Computed values

compound  symmetry  functional  result
tetragonal Mg2Pt5GaB2  P4/mbm, tetragonal  DFT-r2SCAN  mean Mg Bader volume 5.3 Å³; mean Pt Bader volume 20.1 Å³; mean Ga Bader volume 11.2 Å³; mean B Bader volume 7.3 Å³
rhombohedral Sc4Au3Sn  R-3m, rhombohedral  DFT-r2SCAN  mean Sc Bader volume 11.5 Å³; mean Au Bader volume 28.0 Å³; mean Sn Bader volume 33.1 Å³
orthorhombic Y2Mg7  Cmcm, orthorhombic  DFT-r2SCAN  mean Y Bader volume 23.4 Å³; mean Mg Bader volume 20.6 Å³
cubic Cr3RhN  Pm-3m, cubic  DFT-r2SCAN  mean Cr Bader volume 10.2 Å³; mean Rh Bader volume 20.6 Å³; mean N Bader volume 9.2 Å³
orthorhombic Sr2InAlTe5  Cmc2_1, orthorhombic  r2SCAN+rVV10  mean Sr Bader volume 20.8 Å³; mean In Bader volume 20.9 Å³; mean Al Bader volume 8.3 Å³; mean Te Bader volume 44.9 Å³
tetragonal SrMgPt2Zn  I-4m2, tetragonal  DFT-r2SCAN  mean Sr Bader volume 18.2 Å³; mean Mg Bader volume 6.2 Å³; mean Pt Bader volume 30.9 Å³; mean Zn Bader volume 16.3 Å³
cubic TiTcCoSn  F-43m, cubic  DFT-r2SCAN  mean Ti Bader volume 9.7 Å³; mean Tc Bader volume 18.5 Å³; mean Co Bader volume 14.1 Å³; mean Sn Bader volume 16.6 Å³
orthorhombic gold(III) oxide  Fdd2, orthorhombic  DFT-r2SCAN  mean Au Bader volume 16.6 Å³; mean O Bader volume 11.0 Å³
monoclinic cesium bismuth telluride  C2/m, monoclinic  r2SCAN+rVV10  mean Cs Bader volume 40.6 Å³; mean Bi Bader volume 28.4 Å³; mean Te Bader volume 42.3 Å³
triclinic Ag8AlSn2  P-1, triclinic  DFT-r2SCAN  mean Ag Bader volume 18.3 Å³; mean Al Bader volume 13.2 Å³; mean Sn Bader volume 20.8 Å³
V6AlSb  Pm-3  DFT-r2SCAN  mean V Bader volume 13.1 Å³; mean Al Bader volume 13.0 Å³; mean Sb Bader volume 22.8 Å³
tetragonal SrCaRh2Si2  P4mm, tetragonal  DFT-r2SCAN  mean Sr Bader volume 23.3 Å³; mean Ca Bader volume 17.5 Å³; mean Rh Bader volume 19.8 Å³; mean Si Bader volume 26.6 Å³
rhombohedral BaPd2Si  R-3m, rhombohedral  DFT-r2SCAN  mean Ba Bader volume 27.8 Å³; mean Pd Bader volume 22.1 Å³; mean Si Bader volume 18.7 Å³
cubic Mn5AuS8  F-43m, cubic  DFT-r2SCAN  mean Mn Bader volume 10.7 Å³; mean Au Bader volume 23.6 Å³; mean S Bader volume 23.1 Å³
monoclinic RhAu2Bi4  C2/m, monoclinic  r2SCAN+rVV10  mean Rh Bader volume 19.6 Å³; mean Au Bader volume 24.7 Å³; mean Bi Bader volume 25.9 Å³
tetragonal MgTiAu4  P4/mmm, tetragonal  DFT-r2SCAN  mean Mg Bader volume 5.5 Å³; mean Ti Bader volume 9.9 Å³; mean Au Bader volume 22.0 Å³
monoclinic Rh7SnBi2Te2  C2/m, monoclinic  DFT-r2SCAN  mean Rh Bader volume 17.5 Å³; mean Sn Bader volume 14.0 Å³; mean Bi Bader volume 25.2 Å³; mean Te Bader volume 25.5 Å³
Rb3RhF7  Cm  DFT-r2SCAN  mean Rb Bader volume 26.9 Å³; mean Rh Bader volume 10.5 Å³; mean F Bader volume 16.4 Å³
tetragonal YbPS4  I4_1/acd, tetragonal  DFT-r2SCAN  mean Yb Bader volume 15.2 Å³; mean P Bader volume 9.7 Å³; mean S Bader volume 27.9 Å³
SrRhBi  P21/m  r2SCAN+rVV10  mean Sr Bader volume 21.3 Å³; mean Rh Bader volume 24.3 Å³; mean Bi Bader volume 42.7 Å³
orthorhombic MgSb  Pbca, orthorhombic  r2SCAN+rVV10  mean Mg Bader volume 7.4 Å³; mean Sb Bader volume 46.2 Å³
orthorhombic C11H8N2  Fdd2, orthorhombic  r2SCAN+rVV10  mean C Bader volume 10.7 Å³; mean H Bader volume 6.3 Å³; mean N Bader volume 17.2 Å³
Sr5Ru4O15  P-3c1  DFT-r2SCAN  mean Sr Bader volume 15.6 Å³; mean Ru Bader volume 9.8 Å³; mean O Bader volume 12.2 Å³
rhombohedral Ca2LaCu2Al7  R-3m, rhombohedral  DFT-r2SCAN  mean Ca Bader volume 14.3 Å³; mean La Bader volume 22.6 Å³; mean Cu Bader volume 20.9 Å³; mean Al Bader volume 19.9 Å³